Computed values

Formula  Space group  Theory  Remark  Calculated band gap [eV]
Al4Sn2TeS  I-4, #82  HSE06  -  1.4
BaRuAsO6  P312, #149  HSE06  not the ground state  1.6
ordered PbSe0.2Te0.8  C2/m, #12  PBEsol  -  0.5
SrPd2SiSb  I4mm  LDA  -  0.0